| Compound | Space group | Case | Functional | ΔE for the lowest-energy site swap of two unlike atoms [eV] |
|---|---|---|---|---|
| CuHg2AlS4 | I-4 | - | DFT-r2SCAN | 0.31 |
| La3Mg7In4 | Immm | elements: metals | DFT-r2SCAN | 0.24 |
| Zr2Ni2GaSb | I-42d | - | DFT-r2SCAN | 0.15 |
| PrNi2Si2 | I4/mmm | - | DFT-r2SCAN | 1.87 |